DFT results

formula  symmetry  case  method  remark  result  measured
orthorhombic Sc$_{2}$AlInN$_{4}$  Pmm2, No. 25  V$_\text{In}^{0}$ center, (001) biaxial strain ε = -1.6% (indexed on the ordered crystal's axes), 32 atoms per cell, elemental reference states  PET-OMat-S (machine-learned potential)  -  formation energy 3.7 eV  -
Pb2SnSSe2  P3m1  (11-20) surface, 8.6 Å film  PW91  -  ionization energy 4.5 eV  -
monoclinic ordered SnS$_{0.5}$Se$_{1.5}$  Cm, No. 8  two-dimensional (2D) nanosheet, number of layers: 1  r²SCAN+D3(BJ)  -  formation energy -0.4 eV/atom  -
PbF2  P212121  (001) surface, 16.1 Å film  DFT-PBE  -  calculated band gap 4.1 eV  bulk PbF2 (phase not stated): band gap = 5.8 eV (300 K)
orthorhombic CuAgZn$_{4}$In$_{2}$Se$_{8}$  Amm2, No. 38  -  PET-MAD-S 1.6 (machine-learned potential)  -  bulk modulus 57 GPa  -
CuAu-ordered In$_{0.5}$Ga$_{0.5}$Sb  -  -  PBE+D3(BJ)  doubtful  elastic constant C44 28.68 GPa; Poisson's ratio (Hill average) 0.297; longitudinal speed of sound in a polycrystal 3.642 km/s; transverse speed of sound in a polycrystal 1.958 km/s; elastic Debye temperature 204.5 K  -
monoclinic In$_{4}$P$_{2}$AsSb  Cm, No. 8  (010) slab, slab thickness = 6.4 Å  DFT-PBEsol  -  surface energy 0.6 J/m2  -
ScSbSeTe$_{2}$  -  Se$_\text{Sb}^{0}$ center in a sheet, 35-atom cell, μ$_{i}$ = μ$_{i}$(pure element)  DFT-PBEsol  -  formation energy 1.5 eV  -